Crystal	Functional	Remark	Migration energy of the Ta–vacancy pair on Cu sites along [1-10] [eV]	Migration energy of the Ta–vacancy pair on Cu sites along [11-4] [eV]
Ta diffusion in the Σ9 symmetric tilt grain boundary of fcc Cu with (221) boundary plane and [1-10] tilt axis	RPBE	the same calculation in r2SCAN missed its lab check	0.96	1.01